First-principles data

Ga_Al (3-fold site) in Al2NP (P3m1) (biaxially strained by -0.5% in the ordered crystal's own (0001) plane, 1 out of 18) was studied in PBE+D3 (remark: doubtful: it includes the strain energy of another functional's geometry), where its ΔE_sub equals 1.2 eV.
Within DFT-LDA, Ba_Pb in tetragonal lead titanate (P4mm) (site fraction 1/6) (remark: doubtful: it includes the strain energy of another functional's geometry) is found to have a ΔE_sub of -4.7 eV.
Bi substituting for Mn in MnS (I-4m2) (1 in 16) was studied in DFT (PBE), where its ΔE_sub equals 2.1 eV.
Within DFT (PBEsol), Ga_Hf in Mg2GeHfO6 (R3) (site fraction 1/4) is found to have a ΔE_sub of 6.6 eV.
Within DFT-LDA, V substituting for W in WMo2C3 (P-6m2) (1 in 4) is found to have a ΔE_sub of 0.1 eV.
Pb_In in ordered Sc0.75In0.25N (I4/mmm) (site fraction 1/4) was studied in r2SCAN meta-GGA (remark: doubtful: it includes the strain energy of another functional's geometry), where its ΔE_sub equals 2.5 eV.
Nb substituting for Te in Fe2TeO6 (P42/mnm) (1 in 4) was studied in AM05 (remark: not the ground state; doubtful: it includes the strain energy of another functional's geometry), where its ΔE_sub equals -5.6 eV.
In_Ge (site 2 of 2) in HfZrGe2O8 (C2) (site fraction 1/4) was studied in PET-OMat-S+D3(BJ) (machine-learned potential), where its ΔE_sub equals 2.7 eV.
Within DFT (PBE), Br substituting for Te in rock-salt PbTe (Fm-3m) (1 in 16) (remark: doubtful) is found to have a ΔE_sub of -0.5 eV.
Sb_Se in a sheet of GeSe (germanium selenide) (site fraction 1/18) was studied in DFT (PBE), where its ΔE_sub equals 1.5 eV.
Si_Ga in alpha-gallium (site fraction 1/32) was studied in MACE-MPA-0 (machine-learned potential), where its ΔE_sub equals 0.5 eV.
Ti_Cr in C15 NbCr2 (Fd-3m) (site fraction 1/16) was studied in r2SCAN meta-GGA, where its ΔE_sub equals -0.3 eV.